{"formula": "Pb2TiVO6", "sg": "I4mm", "xc": "r2SCAN+U", "conduction-band effective mass [mₑ]": 5.10}
{"formula": "Al1 F6 In1 V1", "sg": "P312", "xc": "r2SCAN+U shifted to the HSE06 gap", "refractive index n (λ → ∞)": 1.57, "electronic dielectric constant": 2.46, "n(589 nm)": 1.60, "long-wavelength Δn": 0.017, "Δn(589 nm)": 0.022, "Abbe coefficient": 28}
{"formula": "Br2 Cl1 Tl1", "sg": "Pnna", "xc": "r2SCAN+rVV10", "calculated minimum direct band gap [eV]": 1.57, "calculated Eg^SOC [eV]": 1.50}
{"formula": "Cr4 Mo1 W3", "sg": "P4/mmm", "xc": "r2SCAN meta-GGA", "bulk modulus [GPa]": 278}
{"formula": "F4 Ti1", "sg": "Pnma", "xc": "r2SCAN+rVV10 shifted to the HSE06 gap", "refractive index n (λ → ∞)": 1.60, "electronic dielectric constant": 2.56, "n(589 nm)": 1.62, "long-wavelength Δn": 0.123, "Δn(589 nm)": 0.131, "Abbe coefficient": 43}
{"formula": "Ca5 Ge2 Si1", "sg": "I4/mcm", "xc": "r2SCAN meta-GGA", "cell volume per atom [Å^3/atom]": 27.2}
{"formula": "Te3 Y1 Zr1", "sg": "P21/m", "xc": "r2SCAN+rVV10", "cell volume per atom [Å^3/atom]": 29.6}
{"formula": "La4MgTi3O12", "sg": "P-1", "xc": "r2SCAN+U", "net magnetization [μB/atom]": 0.10}
{"formula": "Cr1 Ga1 O6 Ru1", "sg": "P42nm", "xc": "r2SCAN+U", "G [GPa]": 106, "modulus of elasticity in tension [GPa]": 277, "ν": 0.31, "ρ_calc [g cm⁻³]": 5.87, "bulk modulus (K) [GPa]": 237, "universal anisotropy index A^U": 2.0}
{"formula": "La3Ni2Rh7", "sg": "R-3m", "xc": "r2SCAN meta-GGA", "electron occupation of the 4d subshell per rhodium atom": 8.3, "DOS-weighted average of E − EF over occupied Rh 4d states [eV]": -2.41}
{"formula": "C14H14Cl2HgN2O", "sg": "P-1", "xc": "r2SCAN+SOC", "valence-band spin-splitting energy [meV]": 0.00, "valence-band spin-splitting strength αv [eV Å]": 0.00, "energy separation of the spin-split conduction bands [meV]": 0.00, "CB spin-splitting coefficient α [eV Å]": 0.00}
{"formula": "Eu1 Lu2 O4", "sg": "Pnma", "xc": "r2SCAN meta-GGA", "me* (DOS) [mₑ]": 0.89, "Nc at room temperature [cm⁻³]": 2.1e+19, "ΔE to next CB (same spin) [eV]": 0.46, "effective hole mass [mₑ]": 22, "DOS effective mass m*_DOS (holes) [mₑ]": 20, "effective density of states in the valence band at room temperature [cm⁻³]": 2.2e+21}
{"formula": "Cu1 Li2 P1", "sg": "P63/mmc", "xc": "r2SCAN meta-GGA", "width of the photon-energy range with hyperbolic dispersion [eV]": 0.12, "mean interband ε″ (800–2500 nm)": 0.07}
{"formula": "Nd1 P2 S7 Tl1", "sg": "P21/c", "xc": "r2SCAN+rVV10", "K/G": 2.11, "vl [km s⁻¹]": 3.50, "transverse sound velocity [km s⁻¹]": 1.88, "average sound speed v_avg [km s⁻¹]": 2.10, "Debye temperature [K]": 216, "glass limit of κ_lat [W/mK]": 0.48}
{"formula": "O9 P2 Se2", "sg": "Cc", "xc": "r2SCAN meta-GGA", "calculated volume deformation potential of the minimum direct band gap [eV]": -4.69, "bulk modulus (K) [GPa]": 59.2}
{"formula": "LaY2Ag2", "sg": "Cmcm", "xc": "r2SCAN meta-GGA", "average atomic basin volume of lanthanum from Bader analysis [Å³]": 26.7, "average atomic basin volume of yttrium from Bader analysis [Å³]": 22.4, "average atomic basin volume of silver from Bader analysis [Å³]": 31.9}
{"formula": "Ba8GeN2", "sg": "C2/m", "xc": "r2SCAN+rVV10", "minimum Ba–N interatomic distance [angstrom]": 2.42, "minimum Ba–Ge interatomic distance [angstrom]": 3.27}
{"formula": "Co1 Cs2 O6 Te1", "sg": "C2/m", "xc": "HSE06 hybrid DFT", "calculated minimum direct band gap [eV]": 3.12, "calculated Eg^SOC [eV]": 2.88}
{"formula": "ZnNb2Se4", "sg": "C2/m", "xc": "r2SCAN meta-GGA", "wavelength of the reflectance dip [nm]": 690, "reflectivity at the dip [%]": 31}
{"formula": "Co1 Ga1 Ni14", "sg": "Amm2", "xc": "r2SCAN meta-GGA", "mean net atomic charge of Co from Bader analysis [e]": 0.12, "mean net atomic charge of Ni from Bader analysis [e]": -0.04, "mean net atomic charge of Ga from Bader analysis [e]": 0.41}
{"formula": "Ag1 Cl6 Mn1 Rb1", "sg": "C2", "xc": "HSE06 hybrid DFT", "magnitude of the largest Mn magnetic moment within atomic spheres [Bohr magnetons]": 3.73, "magnitude of the largest Ag magnetic moment within atomic spheres [Bohr magnetons]": 0.41}
{"formula": "In3 Ru1 Y1", "sg": "Pm-3m", "xc": "r2SCAN meta-GGA", "electric field gradient (EFG) Vzz at yttrium nuclei [×10²¹ V/m²]": 7.26, "asymmetry parameter of the electric field gradient at Y": 0.00, "electric field gradient (EFG) Vzz at ruthenium nuclei [×10²¹ V/m²]": 2.09, "asymmetry parameter of the electric field gradient at Ru": 0.00, "magnitude of e²qQ/h at the Ru site [MHz]": 23.2, "highest pure quadrupole resonance frequency of ruthenium [MHz]": 6.97}
{"formula": "Cl6 Na1 Os1", "sg": "R-3", "xc": "r2SCAN+rVV10 shifted to the HSE06 gap", "calculated onset energy in excess of the band gap Eg [eV]": 0.11, "direct absorption edge (α = 10 μm⁻¹) [eV]": 2.40, "α_dir(589 nm) [per μm]": 0.00, "η_max of an ideal 0.5 μm thick solar cell (direct transitions only) [%]": 18.3}
{"formula": "As1 La4 P1 Sb2", "sg": "P2/m", "xc": "r2SCAN+rVV10", "wavelength of the reflectance dip [nm]": 560, "reflectivity at the dip [%]": 31}